Q: What does PBEsol on HSE06 geometries give for Mn on Ga's site next to interstitial N in wurtzite GaN in P63mc (charge -1, spin 2, about Cs symmetry, nucleus: Ga with 4 N at 1.85 to 1.94 Å, 3.36 Å from the atom with the most spin, mean of 2 alike) (remark: the isotropic part lacks core polarization)?
A: The gallium-69 contact hyperfine constant is 22.1 MHz and the dipolar hyperfine coupling T(⁶⁹Ga) (A∥ = A_iso + 2T) is 1.12 MHz.

Q: What does PBEsol on HSE06 geometries give for Cl at the O position neighboring Ca at the Ga position in monoclinic Ga2O3 (charge +1, spin 1/2, on the O site with 3 Ga at a mean 1.91 Å and the Ga site with 6 O at a mean 2.00 Å, about C1 symmetry, nucleus: Ga with 4 O at 1.81 to 1.91 Å, 1.91 Å from the atom with the most spin) (remark: the isotropic part lacks core polarization)?
A: The gallium-69 contact hyperfine constant is -62.0 MHz and the dipolar hyperfine coupling T(⁶⁹Ga) (A∥ = A_iso + 2T) is 1.78 MHz.